dimolybdenum nitride (Mo$_{2}$N) (I4$_{1}$/amd), substitutional vanadium on the molybdenum site by PBEsol on r2SCAN geometries (remark: not checked against measurements; the host's order may not be its lowest; the perfect host can distort, which makes this less sure) => solution energy of V relative to bulk V and bulk Mo -1.05 eV
zirconium disilicide (ZrSi$_{2}$) (Cmcm), substitutional zinc on the zirconium site (Zn$_\text{Zr}$) by optB86b-vdW on r2SCAN geometries (remark: not checked against measurements) => solution energy of Zn relative to bulk Zn and bulk Zr 4.09 eV
additional phosphorus atom in the amorphous Ni$_{50}$Ta$_{50}$ matrix, initial guess: largest voids, structure relaxed, mean across sites by RPBE on r2SCAN geometries (remark: not checked against measurements; a learned potential made the glass) => solution energy relative to bulk P -1.38 eV, E$_{sol}$ at the saddle point of the easiest hop, referenced to bulk P -0.26 eV
Nb4N3 (I4/mmm), Pd on N's site, the lowest of the inequivalent sites, rich limits set by the pure elements or spontaneous vacancies, ignoring other compounds by PBEsol on r2SCAN geometries (remark: not checked against measurements) => defect formation energy of dissolved Pd, Nb-rich chemical potentials, bulk Pd reference 4.22 eV, defect formation energy of dissolved Pd, N-rich chemical potentials, bulk Pd reference 6.94 eV
niobium subnitride (Nb$_{2}$N) (P$\bar{3}$1m), substitutional titanium on the niobium site (Ti$_\text{Nb}$), element-rich limits at μ$_{i}$ = μ$_{i}$(pure element) or where a vacancy formation energy reaches zero, other compounds neglected by PBEsol on r2SCAN geometries (remark: not checked against measurements) => defect formation energy of dissolved Ti, Nb-rich chemical potentials, bulk Ti reference -0.73 eV, defect formation energy of dissolved Ti, N-rich chemical potentials, bulk Ti reference -2.33 eV
Ni2Al3 (P-3m1), N trapped at a vacancy of Ni, N next to 4 Al, including the vacancy's formation, N taken from N2 gas, removed Ni referred to the pure element by DFT (r2SCAN) (remark: not checked against measurements) => solution energy without ZPE correction 1.56 eV, E$_{sol}$ (with ZPE) 1.57 eV
molybdenum monocarbide (MoC) (P$\bar{6}$m2), substitutional sodium on the molybdenum site (Na$_\text{Mo}$) by PBEsol on r2SCAN geometries (remark: not checked against measurements) => solution energy of Na relative to bulk Na and bulk Mo 6.11 eV
Ni3Si (Pm-3m), interstitial Ir by DFT (r2SCAN) (remark: not checked against measurements; it pushes an atom of Ni off its site) => solution energy of Ir relative to bulk Ir 3.96 eV